DFT results

Calculations on NaAg3HfS4 in Ima2 with MS0 yield a calculated electronic band gap of 1.77 eV.